When a surface N atom (bonded to Si, and to Ta of the adsorbate; accepting an H bond from N; level with the adsorbate-free surface's top heavy atom) beside the adsorbed product of the step N-TaCl4* + NH3 → N-TaCl3(NH2)* + HCl (earlier: TaCl5 binds at N-H and loses Cl as HCl) on β-Si3N4(0001) termination carrying 6.0 NH2 + 6.0 NH per nm² (coverage = 0.67/nm2) is calculated with PBEsol ΔSCF on r²SCAN+rVV10 geometries (remark: its lab check passed, but had no case like this; the product may have lower forms), the core-level N 1s binding energy (from the vacuum level of the adsorbate-free surface, calibrated to one measured line) is 400.26 eV and the core-level N 1s binding-energy shift (relative to the substrate's own line) is -0.29 eV.

We ran r²SCAN ΔSCF on r²SCAN+rVV10 geometries on an N atom (in a molecule with no bond to the surface; bonded to 2 C and Si; accepting an H bond from O) of intact adsorbed SiH3(NiPr2) on α-cristobalite SiO2(101) surface with 4.9 single silanol groups per nm² (coverage = 0.61/nm2) (remark: its lab check passed, but had no case like this) and found that its core-level N 1s binding energy (from the vacuum level of the adsorbate-free surface, calibrated to one measured line) is 404.11 eV.